First-principles data

La4CuTi2O11 in Amm2 by hybrid DFT (HSE06) → theoretical E_gap 2.30 eV
NiZrN2 in Cmcm by DFT (r2SCAN) → theoretical E_gap 0.00 eV
C-type GaP3O9 by hybrid DFT (HSE06) → theoretical E_gap 7.29 eV
Ca3TiOS4 in P4/mmm by DFT (r2SCAN) → theoretical E_gap 0.73 eV
K3NaAg4(NO3)4F4 in Pm, start: r²SCAN by GW (G0W0@r²SCAN) → theoretical E_gap 5.08 eV
P2S5 in Fdd2 by r²SCAN+rVV10 → theoretical E_gap 2.50 eV
Ca3RuInP4 in C2/m by DFT (r2SCAN) → theoretical E_gap 0.00 eV
SrF2 in P63mc by hybrid DFT (HSE06) → theoretical E_gap 8.58 eV
α-Ag3VO4 by DD-r²SCANH with spin-orbit coupling → theoretical E_gap 2.41 eV
SrCaSi in Pnma by DFT (r2SCAN) → theoretical E_gap 0.61 eV
CrHf3N5 in P-1 by DFT (r2SCAN) → theoretical E_gap 1.10 eV
GeBO2 in C2 by hybrid DFT (HSE06) → theoretical E_gap 0.65 eV